DFT results

- Ag-Cu-In compound AgCu$_{2}$In (space group F$\bar{4}$3m), external pressure of 8 GPa: r2SCAN unit-cell parameter a 6.152 Å, density 9.979 g/cm³, mean distance to the closest neighbouring atom 2.664 Å, minimum first-shell distance around Cu 2.664 Å, longest Cu bond length in the first coordination shell 2.664 Å, relative volume change -5.777 %
- ReO3-type tungstia, +1.6% strain along the [001] axis, no transverse cell relaxation: LDA E$_{strained}$ − E$_{unstrained}$ 6.432 meV/atom, σ (uniaxial, tension positive) 10.16 GPa
- Lu (space group P63/mmc): PBEsol D(E) averaged from about 0.2 eV below to about 0.2 eV above E$_{F}$ 1.735 states/eV per atom, mean Fermi velocity ⟨v$_{F}$⟩ 2.953 10⁵ m/s
- Ca$_{3}$SSe$_{2}$ (space group P$\bar{6}$m2), P$\bar{6}$m2 ordering, 19% unlike pairs: PBE energy per atom referenced to the P$\bar{6}$m2-ordered phase with 38% unlike pairs -9.705 meV/atom
- HgZnSe2 (space group P3m1): MACE-MPA-0 (machine-learned potential) shear modulus (VRH average) 16.31 GPa, isotropic Young's modulus in the Voigt–Reuss–Hill (VRH) scheme 43.79 GPa, elastic tensor component C$_{11}$ 65.51 GPa, elastic tensor component C$_{12}$ 36.80 GPa, elastic tensor component C$_{13}$ 30.78 GPa, elastic tensor component C$_{33}$ 92.26 GPa
- SiGe (space group Imm2): PBE unit-cell parameter a 3.967 Å, lattice parameter b 3.973 Å, length of lattice vector c 16.82 Å, density 3.785 g/cm³, mean distance to the closest neighbouring atom 2.415 Å, closest interatomic contact involving silicon 2.389 Å
- ZrPtSi4 (space group Amm2), at 6 GPa: PBEsol longest Zr bond length in the first coordination shell 2.775 Å, relative volume change -3.940 %
- yttrium scandium aluminum nitride (YScAlN$_{3}$) (space group P3m1): r2SCAN average electron effective mass 0.31 m0
- W-Ta compound WTa$_{2}$ (space group P$\bar{3}$m1): LDA D(E) averaged from about 0.2 eV below to about 0.2 eV above E$_{F}$ 0.909 states/eV per atom
- Ta-Nb-Ru compound TaNbRu$_{6}$ (space group P4/mmm): PET-OMat-S (machine-learned potential) average volume per atom 15 Å³/atom
- Ga$_{3}$AlP$_{2}$As$_{2}$ (space group Pmm2), +2% strain along the [001] axis, no transverse cell relaxation: PBE E$_{strained}$ − E$_{unstrained}$ 2.865 meV/atom, σ (uniaxial, tension positive) 2.202 GPa
- Fe-Co-Pd-Mn compound FeCoPdMn (space group Pmmm): PBEsol average volume per atom 12 Å³/atom
- Ga$_{5}$Sb$_{4}$As (space group R3m): PET-OMat-S (machine-learned potential) lowest zone-centre optic mode frequency (negative when imaginary) 33.05 cm⁻¹
- Na$_{5}$Cl$_{4}$Br (space group I4/mmm), at the lattice parameters of Ag$_{5}$Cl$_{4}$Br: PET-OMat-S (machine-learned potential) lowest zone-centre optic mode frequency (negative when imaginary) 44.59 cm⁻¹
- CdHf5 (space group P-62m): PBEsol average volume per atom 21 Å³/atom
- strontium iron tantalum oxide (Sr$_{2}$FeTaO$_{6}$) (space group P4/mmm), uniaxial strain ε = +1% along [100]: r2SCAN net magnetic moment μ 0.5 μB/atom